- magnesium at a coherent Σ3 (111)[1-10] twin boundary in face-centered cubic copper, Cu-site substitution, solute areal density 3.01 nm⁻²: r²SCAN (remark: the solute's site lies off the boundary plane) nearest-neighbor Mg-Cu distance (shortest) 2.53 Å, Bader partial charge on the Mg solute 1.58 e, normal expansion relative to the clean grain boundary 0.09 Å
- Mg-for-Cu substitution at the (211) twin boundary in θ-CuAl2, solute coverage 1.36 atoms/nm²: r²SCAN (remark: may include another fault beside the boundary; a lower, rearranged form isn't counted) nearest-neighbor Mg-Cu distance (shortest) 2.43 Å, nearest-neighbor Mg-Al distance (shortest) 2.71 Å, Bader partial charge on the Mg solute 1.55 e, normal expansion relative to the clean grain boundary 0.08 Å